Simulation summary

| Compound | System | Functional | Remark | max. Ne depth relative to the highest host atom (positive below, negative above) [Å] |
|---|---|---|---|---|
| bare Si(100)-p(2×2) surface with asymmetric dimers | one impact of a neutral 50 eV Ne atom, incident along the normal, aimed at a point 0.1 Å from the highest Si atom, on a line that passes 0.10 Å from Si at the top and 1.82 Å from Si 1.4 Å below the top, slab at 0 K | r²SCAN molecular dynamics | the pseudopotentials make the closest collision's repulsion too low; the slab is thin for this impact; one trajectory, not a mean | -0.70 |